am-InGaZnO4, O atom (bonded to 3 In and 1 Zn; 3.17 Å from the defect) at interstitial H (charge -1; as a hydroxyl; nearest metals Zn at 2.2 Å, Ga at 2.2 Å, Ga at 2.6 Å, Zn at 2.8 Å and In at 3.1 Å) by DFT-r2SCAN (remark: such values missed their lab check; a learned potential made the glass; metals trap two of the electrons, and in HSE06 such forms are almost never as stable as charge +1; includes a lasting rearrangement of the glass; the sign means little, as η is near 1) → ¹⁷O quadrupole coupling constant (C_Q) 3.98 MHz, electric field gradient asymmetry parameter 0.91